Mg2Si2SbPAs2 [P1] / DFT (PBEsol) / volume per atom 24.0 A^3/atom
SnTeS4 [P-1], -0.5% isotropic strain within the (100) plane / rev-vdW-DF2 / volume per atom 23.8 A^3/atom
CrCo2PdN [P4/mmm] / DFT (PBEsol) / volume per atom 10.7 A^3/atom
Rb2CaBr4 [I4/mmm] / DFT (PBEsol) / volume per atom 38.1 A^3/atom
CuGa2SbS2 [I-4m2] / DFT (PBEsol) / C44 39.48 GPa / ν_VRH 0.310 / polycrystalline longitudinal sound velocity 4.676 km/s / transverse sound velocity vt of the polycrystalline aggregate 2.455 km/s / θD from the mean sound velocity 293.7 K
Mo2NbSnS8 [Amm2], under uniaxial strain of -2.4% in the [001] direction, other dimensions fixed / r²SCAN+D3(BJ) / mean nearest-neighbour (NN) spacing 2.429 Å / smallest first-neighbour distance of tin 2.527 Å / maximum first-shell Sn–neighbour separation r_max 2.580 Å
wurtzite zinc telluride [P63mc] / AM05 / orientationally averaged effective hole mass (harmonic average) 0.221 m_0 [observed: ZnTe (phase not stated): hole mass 0.6 m_e (weighted average)]
PdS2Br6 [P-1], at 8 GPa / GLLB-SC (remark: doubtful) / orientationally averaged effective hole mass (harmonic average) 0.741 m_0
LiCu3ZrTe4 [P-43m], shear strain of +1.2% between the [001] and [110] directions / hybrid DFT (HSE06) / calculated energy gap 2.17 eV
WCo3 [P-6m2] / DFT (r2SCAN) (remark: doubtful) / formation energy per atom 0.29 eV/atom
GdSn [Pm-3m], keeping the LaSn lattice / hybrid DFT (HSE06) / near-EF spin polarization 51.21 % / maximum atom-resolved spin moment 7.326 μ_B
HfTi3CN2 [P1], under uniaxial strain of -2.4% in the [100] direction / hybrid DFT (HSE06) / volume per atom 11.4 A^3/atom
Pd4Ag5 [C2/m], -0.75% isotropic strain within the (001) plane / DFT (r2SCAN) / unit cell dimension a 8.852 Å / b lattice parameter 4.008 Å / lattice parameter c 8.535 Å / crystallographic density Dx 11.07 g/cm3 / mean nearest-neighbour (NN) spacing 2.805 Å / smallest first-neighbour distance of silver 2.800 Å
Ba3ScO [Pm-3m] / DFT (r2SCAN) / crystallographic density Dx 4.484 g/cm3 / mean nearest-neighbour (NN) spacing 3.029 Å / unit cell dimension a 5.595 Å / average nearest-neighbor distance at the 12-coordinate Sc site 3.956 Å
Co3Pt4Cu5 [P3m1] / rVV10 (remark: doubtful: it includes the strain energy of another functional's geometry) / formation energy per atom 0.07 eV/atom
Ba2PtFeZn6 [Fm-3m] / DFT (r2SCAN) / volume per atom 22.3 A^3/atom
U2CoPtPb [Pmc21] / DFT (PBEsol) / formation energy per atom -0.13 eV/atom
WNiP [P-62m], under uniaxial strain of -3.6% in the [0001] direction, other dimensions fixed / DFT (PBEsol) / density of states within about 0.2 eV of the Fermi energy 0.655 states/eV per atom / E_strain 18.76 meV atom⁻¹ / uniaxial stress (tension positive) -13.99 GPa
ZrSeTe [P21/m], at 2 GPa / HSE06+D3(BJ) / density of states within about 0.2 eV of the Fermi energy 0.056 states/eV per atom
Ge2S3H2 [R-3], +1.5% isotropic strain within the (0001) plane / r²SCAN+D3(BJ) / electron effective mass 0.78 m_0
Ru8Co [I4/mmm], keeping the Fe8Co lattice / DFT (r2SCAN) / density of states within about 0.2 eV of the Fermi energy 1.171 states/eV per atom / near-EF spin polarization -6.82 % / maximum atom-resolved spin moment 1.747 μ_B
PdTa2O6 [P42/mnm] / WC (remark: doubtful: it includes the strain energy of another functional's geometry) / formation energy per atom -2.31 eV/atom
La2AsTe [Cmme] / PET-MAD-S 1.6 (machine-learned potential) (remark: without LO-TO splitting) / highest Γ-point phonon frequency 166 cm⁻¹
RhAg7 [Fm-3m] / hybrid DFT (HSE06) / volume per atom 17.0 A^3/atom
Ti3Pd2PtGe2Si [Amm2], under uniaxial strain of +1% in the [001] direction / DFT (r2SCAN) / volume per atom 15.3 A^3/atom
MnFeSe2 [P-4m2], under uniaxial strain of +3% in the [001] direction / r²SCAN+D3(BJ) / net magnetization 1.02 μ_B/atom
In3AlP3As [Pm], keeping the In3AlP3Sb lattice / DFT (r2SCAN) / mean nearest-neighbour (NN) spacing 2.523 Å / average nearest-neighbor distance at the 4-coordinate As site 2.620 Å
LaAuSe [P4/nmm] / PET-MAD-S 1.6 (machine-learned potential) / volume per atom 28.2 A^3/atom
manganese distannide [I4/mcm], under uniaxial strain of +2.4% in the [001] direction / WC / net magnetization 0.69 μ_B/atom
SnHg3S4 [P-43m], +1% isotropic strain within the (001) plane / GW (G₀W₀@r²SCAN) / calculated energy gap 0.95 eV
bcc molybdenum, under uniaxial strain of -1.2% in the [001] direction / DFT (r2SCAN) / density of states within about 0.2 eV of the Fermi energy 0.570 states/eV per atom / average vF 8.419 10⁵ m/s / E_strain 3.358 meV atom⁻¹ / uniaxial stress (tension positive) -5.399 GPa
K2NaSnOF5 [I4mm] / SCAN+rVV10 (remark: doubtful: it includes the strain energy of another functional's geometry) / formation energy per atom -2.77 eV/atom